Simulation summary

[DFT (PBEsol)] In3AlAs4 in Pm (remark: doubtful: the gap is so narrow that the bands may be crossed or inverted): theoretical VBM–CBM gap = 0.11 eV
[r2SCAN meta-GGA] Al4PAsSb2 in I-4: theoretical VBM–CBM gap = 1.48 eV
[HSE06 hybrid DFT] Mg2Pb3S3Se2 in R-3m: theoretical VBM–CBM gap = 1.04 eV
[r2SCAN meta-GGA] TiRhPtAu in Pmmm, on the lattice of ZrRhPtAu: theoretical VBM–CBM gap = 0.00 eV
[DFT-LDA] Cu2GeS2Se in Imm2, biaxial ε∥ = -1%, (001) plane: theoretical VBM–CBM gap = 0.00 eV
[r²SCAN+D3(BJ)-ATM] MgCdZn2Se2S2 in C2: theoretical VBM–CBM gap = 2.28 eV
[evGW0@r²SCAN] RbBaSrO6Br in R3m, constrained to the RbBaSrO6I lattice: theoretical VBM–CBM gap = 3.59 eV
[DD-RSH-CAM] NaBa4B3N6 in Im-3m: theoretical VBM–CBM gap = 3.95 eV